First-principles data

Calculations on the reaction Al-O + CH3OH → Al-OCH3 + H-O of one molecule with one Al-O bond in a-Al2O3 (avg. over 3 typical bond sites) with r2SCAN+rVV10 (remark: this method missed its lab check on reaction energies; a learned potential made the glass; the search is unsure in glasses with a metal; many such bonds gave no path; at some sites the attacked bond doesn't fully break; at some sites it includes a lasting rearrangement of the glass) yield a reaction energy ΔE referenced to the isolated molecule and the bare glass, negative if favorable of 3.16 eV.

With LAK on r2SCAN geometries, we obtain for an In atom (bonded to 4 O; to 5 O without the defect; 2.88 Å from the defect) at an O vacancy holding two H (charge +2; as one H on metal and a hydroxyl; the missing O was bonded to 3 In and 1 Zn; nearest metals Zn at 1.9 Å, In at 2.0 Å, In at 2.3 Å, In at 2.9 Å and Zn at 3.7 Å) in non-crystalline In–Ga–Zn oxide with [In]:[Ga]:[Zn] = 1:1:2 (remark: such values missed their lab check, which had only other elements; a learned potential made the glass) a ¹¹⁵In NMR quadrupolar coupling parameter C_Q of -378 MHz.

With PBE0-D3(BJ) on r2SCAN+rVV10 geometries, we obtain for one Ar atom in amorphous SiOₓ with x = 1.75 (modelled as Si40O70) (at one cell's bottleneck, in a ring of 8 Si and 7 O atoms, centred 2.54 Å from the nearest atom of the undisturbed glass, closest contact Ar to O 2.77 Å) (remark: not checked against measurements; the glass is a bond-switching model) a permeation activation energy E_P (maximum along the most favorable pathway through the glass, measured from the free gas) of 0.51 eV and a bottleneck energy of the easiest diffusion path through the glass, relative to the most stable site of 0.77 eV.

With r²SCAN, we obtain for Ga on C's site in C [Fd-3m] (in its lowest form at each charge) a (-/0) level relative to the valence band maximum of 0.65 eV, a pressure derivative of the (0/-1) level position above the valence-band maximum of 1 meV/GPa and a rate of change with pressure of E_C − E_T for the (0/-1) level of 5 meV/GPa.

Calculations on N incorporated on the O sublattice (NO) in monoclinic zirconium dioxide [P2_1/c] (charge 0, spin 1/2, on the O site with 3 Zr at a mean 2.09 Å, about C1 symmetry, nucleus: Zr with 6 O at 2.05 to 2.27 Å and 1 N at 2.12 Å, 2.12 Å from the atom with the most spin) with DD-PBE0 on HSE06 geometries (remark: this charge is never the stable one; the isotropic part lacks core polarization) yield an axial hyperfine parameter b of ⁹¹Zr (defined by A∥ = a + 2b) of -0.89 MHz.

Calculations on an O atom (bonded to 2 In and 1 Ga; 3.59 Å from the defect) at an O vacancy holding one H (charge -1; as H on metal; the missing O was bonded to 3 In; nearest metals Ga at 1.6 Å, In at 2.1 Å, In at 2.1 Å, In at 2.2 Å and In at 3.9 Å) in non-crystalline In–Ga–Zn oxide with [In]:[Ga]:[Zn] = 10:1:1 with r²SCAN (remark: such values missed their lab check; a learned potential made the glass; it may ionize in a larger cell; metals trap two of the electrons, and in HSE06 such forms are almost never as stable as charge +1) yield an oxygen-17 quadrupolar coupling C_Q of 4.48 MHz and a quadrupole asymmetry parameter η of 0.40.

Calculations on the gas-phase reaction As(OEt)3 + H2O → As(OH)(OEt)2 + EtOH with CCSD(T)//PBE0-D3(BJ) (remark: not checked against measurements) yield a reaction enthalpy at 298 K of 5.6 kJ mol⁻¹.

Calculations on hexagonal Y-Mg-Ga compound YMgGa [P-62m] (relaxed using the r2SCAN functional) with r²SCAN yield a (ρ₀λ)_a, constant mean free path of 175 ×10⁻¹⁶ Ω m², a resistivity–mean free path product for transport along c, constant-λ approximation of 58.2 ×10⁻¹⁶ Ω m² and a ρ×λ figure of merit (constant mean free path, from the isotropic average of the conductivity tensor) of 105 ×10⁻¹⁶ Ω m².

With HSE06, we obtain for regular O atom near the a-HfO2/a-InGa3Zn2O8 interface (3.4 Å into the amorphous HfO2 from interface 1, total charge +1, reaction: O-H → H on another O, sought towards the channel's middle) (remark: one path at one site in one model; an end point may not be fully relaxed; may include a change elsewhere in the stack; the path dips below its end; not checked against measurements) an energy of the transition state relative to the final state of 0.79 eV and an energy of reaction (final minus initial state) of -0.17 eV.

Calculations on the reaction O-H* + Hf(MeCp)2Me(OMe) → O-Hf(MeCp)2Me* + MeOH (Hf(MeCp)2Me(OMe) = methoxo(methyl)bis(methylcyclopentadienyl)hafnium) at a full inhibitor layer of acetylacetone (enol) (bound by Hacac + OH* → C5H7O2* + H2O; 3.3 per nm²) on amorphous HfO2 with 6.7×10¹⁴ OH/cm² (cell footprint 1.19 nm²) with optB88-vdW//r2SCAN+rVV10 (remark: not checked against measurements; a higher saddle may lie on the way; a lower path may exist; a spectator ligand has slipped on or left its metal; a surface atom is drawn up, over an unknown barrier; an unconfirmed saddle; one patch of a glass that a learned potential made) yield a ΔE‡ relative to the separated reactants of 2.10 eV, an activation energy from the adsorbed state of 3.10 eV and a transition-state energy difference between the inhibited and uninhibited surfaces (inhibited − uninhibited, each at its best site) of 2.86 eV.

Calculations on an O atom (bonded to 1 In, 2 Ga and 1 Zn at 1.89 to 2.24 Å) in non-crystalline In–Ga–Zn oxide with [In]:[Ga]:[Zn] = 3:2:1 (defect-free, melt-quenched sample 2) with LAK on r2SCAN geometries (remark: such values missed their lab check; a learned potential made the glass) yield an oxygen-17 quadrupolar coupling C_Q of -1.72 MHz.

With r²SCAN, we obtain for an In atom (bonded to 6 O; 2.86 Å from the defect) at interstitial H (charge +1; as a hydroxyl; nearest metals Zn at 2.4 Å, In at 2.6 Å, In at 2.9 Å, In at 3.1 Å and Ga at 3.2 Å) in amorphous InGaZnO4 with a low mass density of 5.24 g cm⁻³ (remark: such values missed their lab check, which had only other elements; a learned potential made the glass; the sign means little, as η is near 1) a ¹¹⁵In NMR quadrupolar coupling parameter C_Q of -261 MHz and a quadrupole asymmetry parameter η of 0.96.

Calculations on a C atom (bonded to 3 H and C; one of 3 alike) of intact adsorbed (2,4-dimethylpentadienyl)(ethylcyclopentadienyl)ruthenium on clean (110) surface of molybdenum (adsorbed at an areal density of 0.89/nm²) with r2SCAN on r2SCAN+rVV10 geometries (remark: partly dissociated, with a bond stretched by over 18%) yield a ground-state Bader charge of C of 0.02 e and a peak-to-peak variation of the initial-state carbon 1s shift among like atoms of 0.26 eV.

Calculations on a slab model of the orthorhombic Pca21 Hf0.5Zr0.5O2 (011) surface (free-standing, 8 cation layers) (polar axis c, Hf and Zr in alternate planes, in-plane lattice relaxed, with areas as cut, with 1 × (OH⁻ added on the positive face and H⁺ added on the negative face) per 37 Å² cell) with r2SCAN+rVV10 (remark: not checked against measurements) yield an average Bader charge on the cations of cation plane 7, counting from the surface with positive polarization charge of 2.68 e and an average Bader charge on the cations of cation plane 8, counting from the surface with positive polarization charge of 2.62 e.

Calculations on a Si atom (bonded to 3 O at 1.64 to 1.72 Å and 1 Al at 2.58 Å; 1.3 Å from the defect's centre; 0.2 Å into the amorphous SiO2 from the interface) at an O vacancy (charge 0; 0.5 Å into the amorphous SiO2 from the interface) in a stack of amorphous Al2O3 on an amorphous SiO2 substrate with HSE06 ΔSCF (remark: atoms' shifts narrowly missed their lab check; one small model of the interface; the frozen core made Si's shifts 12% too large in test molecules) yield a Si 2p core-level shift relative to the same atom in the defect-free structure of -0.64 eV.

Calculations on the band of the torsion of SiH bonded to Si (mixed with the wag of H bonded to two Si; one mode per cell) at the reacting site after the step Si2H5* → SiH* + SiH4(g) (at two bonded surface atoms (Si-Si2H5 and Si-H)) on otherwise H-covered Si(110) (1.3 nm² cell) with PBEsol (remark: not checked against measurements; the product may have lower forms; less sure, as it couples to atoms that were held; rough, from few k-points) yield an I_IR per cell (in-plane, x + y) of 51 km/mol.

With optB88-vdW//r2SCAN+rVV10, we obtain for the reaction C4H7O* + H2O → butanal + OH* at a full inhibitor layer of butanal (bound by butanal → C4H7O* + ½ H2; 4.0 per nm²) on bare tungsten(110) (cell footprint 1.48 nm²) (remark: r2SCAN+rVV10 missed its lab check on layers' densities and losses; a higher saddle may lie on the way) an activation energy from the adsorbed state of 1.39 eV and a ΔE‡ relative to the separated reactants of 0.74 eV.

With PBE0-D3(BJ)/SMD//B3LYP-D4, we obtain for the aqueous cleavage of the Si-F bond of Si(OH)2F-F by water (helped by HF) (3 further explicit waters, etchant at 1 mol/L, associative path) (remark: this method missed its lab check; the change with temperature is unreliable) a log₁₀(k_TST/s⁻¹) per bond (80 °C, [etchant] = 1 M) of 2.8.

Calculations on thermal-mode ALD of CoSi, step 1 Co2(CO)8, step 2 Si2Cl6, step 3 H2, on the CoSi(100) growth surface with both Co and Si in the terminating layer (doses: 10 Pa for 2 s then 100 Pa for 10 s then 100 Pa for 10 s, with 5 s purges) with a mean-field microkinetic model on RPBE//rev-vdW-DF2 (worse than guessing on published processes) (remark: this model missed its lab check; growth from the precursor alone may be false; the model has no sink for the precursor's carbon, so any that stays limits growth; unlimited, CVD-like growth from an endless supply of gas, off the film's composition, with solid SiO2 favoured) yield a net GPC (Co, 100 °C) of 42 atoms/nm² and a net GPC (Si, 100 °C) of 0.016 atoms/nm².

Calculations on InGaZnO4 (R3m) containing 3.1×10²¹ cm⁻³ of F_O defects (6.25% of O sites) (crystal with Ga and Zn in separate layers, periodic array of neutral dopants, site beside 1 Ga and 3 Zn, at the undoped r2SCAN lattice, site symmetry 3m, no spin-orbit coupling) with HSE06 on r2SCAN geometries (remark: this method missed its lab check; another form is close in energy, and other methods may prefer it) yield an increase in the optical gap ΔE_g,opt (undoped host, rigid bands, equal electron density) of 2.012 eV, a Drude effective mass of the dopant-free host with as many conduction electrons, modelled with rigid bands of 0.637 m0 and an unscreened plasma energy of the undoped host in the rigid-band approximation at the same electron concentration of 2.58 eV.

With RPBE//rev-vdW-DF2, we obtain for SiBrI3 adspecies on the Si termination of NbSi2(10-12) (remark: the same calculation in rev-vdW-DF2 missed its lab check) an E_ad (negative = bound) of 0.31 eV and a formation energy with HBr(g), SiH4(g), HI(g) and H2(g) as reference species of -2.08 eV.

With ωB97M-V//ωB97X-D3(BJ), we obtain for the gas-phase dissociation BF(NH2)⁺ → BF⁺ + NH2 (remark: not checked against measurements) a dissociation energy D_0 of 7.31 eV.

Calculations on Ba-substituted polar orthorhombic ZrO2 with Ba on 6.25% of cation sites and 3.12% of the O sites vacant to compensate it ((111) film, 0% biaxial strain, Zr30Ba2O62 SQS cell, single domain, axis 1 = long axis, axis 3 ∥ P (fluorite reference)) with LDA (remark: not checked against measurements) yield a C11 of 358 GPa, a C22 of 315 GPa, a C33 of 320 GPa, a C23 of 105 GPa, a C13 of 115 GPa and a C12 of 141 GPa.

Calculations on a regular Al-O bond near the interface of amorphous ZrO2 on amorphous Al2O3 (1.0 Å into the amorphous Al2O3 from interface 1, total charge 0, reaction: among the atoms of Al-O + HF, a step that breaks Zr-F, Zr-F, O-Al, O-H and Al-O and forms O-H, Al-F and Al-F) with r²SCAN (remark: one path at one site in one model; an end point may not be fully relaxed; not checked against measurements) yield an initial-state energy on the reaction path, measured from the bare neutral site and isolated HF of -0.32 eV and a final-state energy, E_FS, with the bare neutral site and HF in the gas phase as the energy zero of -0.48 eV.